{"compound": "MgAg₆Al", "space_group": "P4/mmm, #123", "system": "neutral Al monovacancy, 32 atoms/cell", "method": "r2SCAN", "near-Fermi-level density of states (DOS, window half-width ≈ 0.4 eV) [states/eV per atom]": 0.281}
{"compound": "TaNbIn", "space_group": "I4mm, #107", "method": "HSEsol", "near-Fermi-level density of states (DOS, window half-width ≈ 0.4 eV) [states/eV per atom]": 0.581}
{"compound": "Fe₃Co₅Pd₂", "space_group": "P3m1, #156", "system": "Al-on-Fe substitution (site 3 of 3), doped with 11.1% aluminum", "method": "LDA", "remark": "doubtful: the cells may differ in a second way, such as a distortion that only some of them made, so their differences needn't come from the stated change", "near-Fermi-level density of states (DOS, window half-width ≈ 0.4 eV) [states/eV per atom]": 1.302, "spin polarization near the Fermi level [%]": -43.44, "total spin magnetic moment of the cell [Bohr magnetons]": 45.28, "maximum local spin moment [Bohr magnetons]": 2.586}
{"compound": "Sr₃RhIn₃Sn₂", "space_group": "P31m, #157", "method": "r2SCAN+SOC", "remark": "doubtful: the average over energy may be far from the value at the Fermi level itself, and can even change the other way", "near-Fermi-level density of states (DOS, window half-width ≈ 0.4 eV) [states/eV per atom]": 0.502}
{"compound": "CsCl-type RuAl", "system": "Be-on-Al substitution, doped with 3.7% beryllium", "method": "PBEsol", "near-Fermi-level density of states (DOS, window half-width ≈ 0.4 eV) [states/eV per atom]": 0.768}
{"compound": "Hf₃NbAl₈", "space_group": "Cm, #8", "method": "r2SCAN", "near-Fermi-level density of states (DOS, window half-width ≈ 0.4 eV) [states/eV per atom]": 0.386}
{"compound": "Zr₂N₂Te", "space_group": "P3̄m1, #164", "system": "Ta-on-Zr substitution, substitution level 1/12", "method": "HSE06", "near-Fermi-level density of states (DOS, window half-width ≈ 0.4 eV) [states/eV per atom]": 0.100}
{"compound": "WMo4N5", "space_group": "P-6m2", "method": "PBEsol", "near-Fermi-level density of states (DOS, window half-width ≈ 0.4 eV) [states/eV per atom]": 0.550}
{"compound": "TiCoPtAl", "space_group": "I-4m2", "system": "neutral Pt vacancy, 32-atom cell", "method": "r2SCAN", "near-Fermi-level density of states (DOS, window half-width ≈ 0.4 eV) [states/eV per atom]": 0.403}
{"compound": "Pb₂Ta₁₅O₃₂", "space_group": "R3̄, #148", "method": "HSE06", "near-Fermi-level density of states (DOS, window half-width ≈ 0.4 eV) [states/eV per atom]": 0.099}
{"compound": "NbPd₁₄Ag", "space_group": "P4/mmm, #123", "method": "vdW-DF2", "near-Fermi-level density of states (DOS, window half-width ≈ 0.4 eV) [states/eV per atom]": 1.058}
{"compound": "Hf₃ZrBi₂As₂", "space_group": "P3m1, #156", "system": "P-on-As substitution (next to 6 Hf), substitution level 1/8", "method": "r2SCAN+SOC", "near-Fermi-level density of states (DOS, window half-width ≈ 0.4 eV) [states/eV per atom]": 0.287}
{"compound": "ZrMoN2", "space_group": "P-6m2", "system": "F substituting for N (next to 3 Mo and 2 Zr), 1 in 16", "method": "HSE06", "near-Fermi-level density of states (DOS, window half-width ≈ 0.4 eV) [states/eV per atom]": 0.281}
{"compound": "Ca2Pt4AuSn3", "space_group": "P-4m2", "method": "HSE06", "near-Fermi-level density of states (DOS, window half-width ≈ 0.4 eV) [states/eV per atom]": 0.350}
{"compound": "Sc2Ni3SnGe", "space_group": "Pm", "method": "PBEsol", "near-Fermi-level density of states (DOS, window half-width ≈ 0.4 eV) [states/eV per atom]": 0.642, "ΔE_mix vs. R3m Sc₂Ni₃Sn₂ and R3m Sc₂Ni₃Ge₂ [meV atom⁻¹]": 11.15}
{"compound": "CaLa₃Pt₈", "space_group": "R3m, #160", "method": "PBEsol", "near-Fermi-level density of states (DOS, window half-width ≈ 0.4 eV) [states/eV per atom]": 0.534}